{"compound": "Ti2NbMoSi4", "space_group": "Pmm2", "method": "HSE", "density of states within about 0.2 eV of the Fermi level [states/eV per atom]": 0.433}
{"compound": "monoclinic Rb2Li2PtO4", "space_group": "C2/m", "method": "mBEEF", "remark": "doubtful: the cell isn't fully relaxed", "mean electron mass [electron masses]": 3.49}
{"compound": "L12 PtPd3", "system": "(001) plane strained biaxially by -3%", "method": "HSE", "remark": "doubtful", "mean Fermi velocity [10⁵ m/s]": 3.397}
{"compound": "tetragonal Ti5Ir3", "space_group": "P4/mmm", "method": "r²SCAN", "resistivity at 300 K [μΩ cm]": 47.7}
{"compound": "orthorhombic BaZnTe2O7", "space_group": "Ama2", "system": "(001) plane strained biaxially by -3%", "method": "DD-r²SCANH", "computed band gap [eV]": 4.83}
{"compound": "CdZn4S2Se3", "space_group": "R3m", "method": "r²SCAN", "lowest optical phonon at the zone centre (negative if imaginary) [cm⁻¹]": 33.14, "mean electronic relative permittivity": 6.047, "long-wavelength refractive index (mean over directions)": 2.459}
{"compound": "HfZr3P2", "space_group": "I4mm", "system": "on the lattice of HfTi3P2", "method": "GGA-PBEsol", "density of states within about 0.2 eV of the Fermi level [states/eV per atom]": 0.456, "Drude plasma energy (mean over directions) [eV]": 5.092, "Drude plasma energy (in the basal plane) [eV]": 5.375, "Drude plasma energy (along c) [eV]": 4.473, "resistivity times mean free path, ρλ (mean over directions) [10⁻¹⁶ Ω m²]": 11.59, "resistivity times mean free path, ρλ (in the basal plane) [10⁻¹⁶ Ω m²]": 11.04}
{"compound": "tetragonal YAgZnAl2", "space_group": "I4mm", "system": "constrained to the YCuZnAl2 lattice", "method": "HSE12s", "lowest optical phonon at the zone centre (negative if imaginary) [cm⁻¹]": 99.90}
{"compound": "monoclinic AlBN2", "space_group": "Pm", "system": "(100) plane strained biaxially by +0.75%", "method": "r²SCAN+rVV10", "computed smallest direct gap [eV]": 3.615}
{"compound": "trigonal VTi2SiC4", "space_group": "P3m1", "system": "-0.5% uniaxial deformation along [11-20]", "method": "r²SCAN", "lattice constant a [Å]": 3.212, "lattice constant c [Å]": 10.70, "density [g/cm³]": 3.882, "mean distance to the nearest neighbour [Å]": 1.946, "shortest distance from Si to its first shell of neighbours [Å]": 1.878, "longest distance from Si to its first shell of neighbours [Å]": 1.946}
{"compound": "trigonal Cd2HgZn3Te6", "space_group": "P3m1", "method": "EV93", "remark": "doubtful", "mean electronic relative permittivity": 8.616, "long-wavelength refractive index (mean over directions)": 2.935}
{"compound": "tetragonal MgZn2S2Se", "space_group": "I-4m2", "method": "SOGGA", "bulk modulus [GPa]": 68}
{"compound": "monoclinic La2ScSbTe6", "space_group": "Cm", "method": "LDA", "energy of formation [eV per atom]": -1.04}
{"compound": "orthorhombic Sn3SiGe4", "space_group": "Amm2", "system": "+1% biaxial strain parallel to (100), zero out-of-plane strain", "method": "r²SCAN", "lowest optical phonon at the zone centre (negative if imaginary) [cm⁻¹]": 47.41}
{"compound": "tetragonal MoRuNi2", "space_group": "I-4m2", "method": "HSE", "lowest optical phonon at the zone centre (negative if imaginary) [cm⁻¹]": 124.9}
{"compound": "monoclinic B2ClBr5", "space_group": "Pm", "system": "4 GPa", "method": "M06", "computed band gap [eV]": 5.31}